Calculated properties

PBEsol (partly with r2SCAN force constants) + T-matrix and Boltzmann transport predicts that As_O in monoclinic HfO2 (threefold O site, charge -1, As relaxed off the site, no free-carrier scattering, 1e20 defects/cm³, axes a < b < c) (remark: the same calculation in r2SCAN missed its lab check on dopants that give free carriers; the defect's scattering is probably a little low; the host's anharmonic force constants fit less well than usual) has a lattice thermal conductivity at 300 K (along a) of 9.58 W/(m K), a lattice thermal conductivity at 300 K (along b) of 10.6 W/(m K) and a lattice thermal conductivity at 300 K (perpendicular to a and b) of 8.43 W/(m K).
optB88-vdW//rev-vdW-DF2 predicts that Ru(acac)(CO)2 adsorbed on Ru(10-11) (acac: acetylacetonate) (remark: the same calculation in rev-vdW-DF2 missed its lab check) has a formation energy (against Ru(s), CH4(g), H2O(g) and H2(g)) of 5.30 eV.
LAK on r2SCAN geometries predicts that a Zn atom (neighbours O at 2.03, 2.06, 2.10, 2.13 and 2.22 Å; H at 1.83 Å; nearest metal Ga at 2.86 Å; 1.83 Å from the defect) at interstitial H (charge 0; as H on metal; nearest metals Zn at 1.7 Å, Zn at 1.8 Å, Ga at 2.9 Å, Zn at 3.4 Å and Zn at 3.5 Å) in non-crystalline InGaZnO4 formed by cooling at 3 kelvin per picosecond (remark: a learned potential made the glass; this form is never the stable one in HSE06) has a net s spin on the atom (in its PAW sphere) of -0.008 electrons, a net p spin on the atom (in its PAW sphere) of -0.004 electrons and a net d spin on the atom (in its PAW sphere) of 0.067 electrons.
PBEsol on r2SCAN geometries gives 1/6[11-2](111) slip in Si in Fd-3m (glide set, n = 2×10²⁰ cm⁻³) (remark: not checked against measurements) a unstable stacking fault energy (relaxed only along the normal) of 1767 mJ/m² and a fault energy after the whole slip (relaxed only along the normal) of 36.2 mJ/m².
r2SCAN on HSE06 geometries gives Nb_Si in low quartz (SiO2) (defect charge 0, electron spin 1/2, point symmetry ~C2) a net spin on all the Nb atoms of 0.75 electrons, a net spin on all the O atoms of 0.24 electrons and a net spin on all the Si atoms of 0.01 electrons.
r2SCAN gives O at an interstitial site in amorphous Ga-Zn oxide (Ga:Zn = 5:1 at. ratio) (εF at the CBM, chemical potential from ½O2, site with a peroxo group for q = 0, binding Ga (1.88 Å) and Zn (2.33 Å) through one O, Ga (1.96 Å) and Zn (2.05 Å) through the other) (remark: a learned potential made the glass; not checked against measurements, and a related check on crystals missed; a single hole may be bound too weakly; one site in one model) a formation energy (charge -1) of 0.47 eV.
r2SCAN predicts that BaSn in Cmcm (structure optimized with r2SCAN, axes chosen so that b > a > c) has a ballistic conductance per area (across the (001) plane) of 0.125 ×10¹⁵ S/m², a ballistic conductance per area (across the (100) plane) of 0.0879 ×10¹⁵ S/m², a ballistic conductance per area (across the (010) plane) of 0.0423 ×10¹⁵ S/m², a ballistic conductance per area (across the (110) plane) of 0.0848 ×10¹⁵ S/m², a ballistic conductance per area (across the (101) plane) of 0.112 ×10¹⁵ S/m² and a ballistic conductance per area (across the (011) plane) of 0.118 ×10¹⁵ S/m².
r2SCAN+rVV10 gives an As adatom on bare InAs(110) a distance to the nearest As atom (at its lowest site) of 2.43 Å, a height above the clean surface's outermost atom (at its lowest site) of 1.04 Å, a Bader charge (at its lowest site) of -0.27 e and a magnitude of its Hirshfeld spin moment (at its lowest site) of 0.63 μB.
RPBE//r2SCAN+rVV10 gives the reaction H2(g) → H* + H* (dissociative adsorption) at the two atoms of one dimer (bare As and bare As) on clean GaAs(001)-c(4×4)β (the dimer is the middle one of its block, 1.28 nm² cell) (remark: not checked against measurements) an adsorption energy before reaction (negative if bound) of 0.03 eV.
RPBE//rev-vdW-DF2 gives the surface reaction CH2CH_ads → CH2C_ads + H_ads on single-crystal Rh(211) (remark: not checked against measurements) a reaction energy (each species adsorbed separately) of -0.10 eV.
HSE06-D3(BJ)//r2SCAN+rVV10 predicts that the reaction N-H* + MoOF4 → N-MoOF3* + HF on AlN(0001) surface terminated by NH2 on three quarters of the top Al and by NH3 on the remaining quarter (cell footprint 1.00 nm²) (remark: r2SCAN+rVV10 missed its lab check on barriers; an unconfirmed saddle; other bonds change too; the polar slab has an unscreened field; the saddle may be that of another motion) has a transition-state energy (relative to the separated reactants) of -0.54 eV.
ωB97X-D3(BJ) gives the MoO2Br2 + HCOOH → MoO2(HCOO)Br + HBr protolysis transition state in the gas phase (singlet reaction channel) a Mo-Br distance (breaking bond) of 2.97 Å, a Mo-Br Mayer bond order (breaking bond) of 0.38, a H-O distance (breaking bond) of 1.57 Å, a H-O Mayer bond order (breaking bond) of 0.15, a Mo-O distance (forming bond) of 1.97 Å and a Mo-O Mayer bond order (forming bond) of 0.59.
r2SCAN predicts that LaMg2Pd in Cmcm (a < c < b) has a lattice constant a of 4.352 Å, a lattice constant b of 10.482 Å and a lattice constant c of 8.344 Å.
HSE06 on r2SCAN+rVV10 geometries predicts that Hf0.5Zr0.5O2:Gd (Pca2₁, 6.25% cation-site substitution, 1.56% of O sites vacant for charge balance) ((001) growth plane, 0% biaxial strain, disorder represented by a single quasi-random Hf15Zr15Gd2O63 supercell) (remark: not checked against measurements; 4f levels left out) has a calculated band gap (counting any defect levels) of 4.87 eV.
transition-state theory on optB88-vdW//r2SCAN+rVV10 (no better than guessing on published processes) predicts that the initial uptake of RuO4 after the inhibitor trimethoxy(propyl)silane (100 Pa; a full layer wherever it stays) on clean (100) face of TiN versus amorphous Si3N4 carrying 4.3 NH2 and 4.3 NH groups per square nanometer (precursor gas at 10 Pa) (remark: r2SCAN+rVV10 missed its lab check on sticking probabilities; first steps on ideal surfaces, not a film's selectivity; one patch of a glass that a learned potential made; the limits are for a further step that takes 1 s or no time; the slab has a lower form; this approach missed its lab check on selectivity) has a lower limit of log10 of the uptake rate on TiN(100) over that on Si3N4 (350 °C) of 6.7 and a upper limit of log10 of the uptake rate on TiN(100) over that on Si3N4 (350 °C) of 8.4.
r2SCAN-D4//ωB97X-D3(BJ) predicts that the gas-phase dissociation HfCl3(NHMe) → HfCl2(NHMe) + Cl (remark: not checked against measurements) has a bond dissociation energy at 0 K of 5.29 eV.
ωB97M-V/SMD//B3LYP-D4 with 12 explicit outer waters plus a DLPNO-CCSD(T) correction found without them gives the complexation of aqueous As(OH)3 by C4H6O6 to form As(C4H4O6)(OH) plus 2 H2O (ligand, in any protonation state: L-tartrate) (remark: not checked against measurements, and ωB97M-V/SMD's mean absolute error on binding constants is 1.8 log units; a structure keeps a stray imaginary mode) a log10 of the equilibrium constant at 25 °C of 2.7.
ωB97M-V//ωB97X-D3(BJ) predicts that the gas-phase dissociation GaMe(OEt) → GaMe + OEt (remark: not checked against measurements; a structure keeps a stray imaginary mode) has a bond dissociation energy at 0 K of 2.16 eV.
HSE06 on r2SCAN geometries gives an O atom (neighbours Ga at 1.85 Å (which has 3 O), Zn at 2.11 Å (5 O), Zn at 2.15 Å (5 O), In at 2.30 Å (5 O); 2.78 Å from the defect) at an O vacancy (charge +1; the missing O was bonded to 2 In, 1 Ga and 1 Zn; nearest metals Ga at 1.8 Å, Zn at 1.9 Å, In at 2.7 Å, In at 2.8 Å and Zn at 3.3 Å) in a-In–Ga–Zn–O with cation ratio In:Ga:Zn = 2:1:2 (remark: a learned potential made the glass; this form is never the stable one in HSE06) a net s spin on the atom (in its PAW sphere) of 0.004 electrons and a net p spin on the atom (in its PAW sphere) of 0.042 electrons.